O6PbSnSr2(010) slab (P2_1/c, monoclinic), 11.8 Å thick film by HSE06 → mean nearest-neighbour distance 2.126 Å, slab thickness between the outermost nuclei 10.92 Å, shortest interatomic distance 1.942 Å
monoclinic P4Ru by evGW0@PBEsol → calculated minimum vertical band gap 1.296 eV; vs experimental value: band gap 0.38 eV (r, CdP4 type, powder, 300 to 500 K, thermal gap, twice the resistivity activation energy, resistivity vs temperature)
EuHgS4Sn (Ama2, orthorhombic), neutral tin antisite on the mercury site (Sn_Hg), simulation box of 28 atoms by HSEsol → total magnetic moment per cell 28 μ_B, maximum local spin moment 6.917 μ_B
Mo4Se5Te3 (Cm, monoclinic) by B3LYP → calculated widest gap in the density of states around E_F 1.606 eV, calculated energy of the lowest unoccupied state relative to the highest occupied state 1.606 eV